Simulation summary

crystal & space group & case & theory & remark & result & measured \\
\hline
orthorhombic potassium manganese selenide K$_2$MnSe$_2$(010) slab & Ibam & - & r²SCAN & - & γ$_{surf}$ 0.21 J/m2 & - \\
NiAs-type vanadium phosphide & P6$_3$/mmc & - & Meep, on r2SCAN & - & wire grid polarizer contrast ratio at 193 nm 22.5 dB; 193 nm transmittance as a wire-grid polarizer 30 % & - \\
rhombohedral gallium molybdenum oxide Ga$_6$MoO$_{12}$ & R-3 & - & r2SCAN, at 300 K with vibrations & - & V(300 K) from r2SCAN with phonon contributions 10.05 Å^3/atom & - \\
rhombohedral bismuth indium telluride Bi$_2$InTe$_4$ & R-3m & - & r2SCAN+rVV10 & - & E$_{form}$ -0.28 eV per atom & - \\
orthorhombic yttrium thorium arsenide Y$_4$ThAs$_5$ & Immm & - & linear response in r2SCAN & - & electron-phonon coupling constant 0.17 & - \\
rhombohedral strontium scandium chromium oxide Sr$_3$ScCrO$_6$ & R-3c & temperature: 300 & Boltzmann equation in PET-OMat, on a structure that the potential relaxed and DFT didn't & - & mean ratio of phonon linewidth to phonon frequency at 300 K from the Boltzmann equation with MLIP force constants 1.81 %; coherence (tunnelling) conductivity normalised to total κ$_L$ at 300 K (BTE, MLIP force constants) 10.41 %; 4ph share of the total scattering rate of heat-carrying phonons at 300 K (phonon BTE with an ML potential) 6.9 %; κ-weighted median phonon MFP (MLIP, BTE, 300 K) 14.1 nm & - \\
cubic lutetium platinum oxide Lu$_2$Pt$_2$O$_7$ & Fd-3m & - & HSE06, on the structure from r2SCANh & - & high-frequency dielectric constant (HSE06) 5.66 & - \\
tetragonal aluminum molybdenum oxide Al$_2$MoO$_6$ & P4$_2$/mnm & - & Boltzmann equation in r2SCAN & - & wave-like tunneling fraction of the lattice thermal conductivity at 300 K from the Boltzmann transport equation with r2SCAN 6.84 %; anisotropy factor κ$_{lat}$(max)/κ$_{lat}$(min) at T = 300 K from the BTE with the r2SCAN meta-GGA 1.23; lowest directional κ$_L$ at 300 K (r2SCAN, phonon BTE) 9.79 W/mK; mean relative phonon linewidth at 300 K (r2SCAN) 2.1 %; average lattice thermal conductivity at 300 K from the Boltzmann transport equation with r2SCAN 11.29 W/mK & - \\
tetragonal vanadium germanide V$_5$Ge$_3$(110) slab & I4/mcm & - & r²SCAN & - & γ$_{surf}$ 2.00 J/m2 & - \\
hexagonal intermetallic Zr$_{10}$Ga$_3$Bi$_3$(0001) slab & P-62m & - & r²SCAN & - & γ$_{surf}$ 1.33 J/m2 & - \\
tetragonal Ag$_2$ZnGeTe$_4$(123) slab & I-4 & - & r²SCAN & may be polar & γ$_{surf}$ 0.37 J/m2 & - \\
ilmenite CdSnO3 & R-3 & - & rev-vdW-DF2 & - & density 7.02 g/cm^3; energy above the convex hull of competing phases 0 meV per atom & CdSnO3 (perovskite type, Pnma): density = 7.615 g/cm³ (X-ray cell volume) \\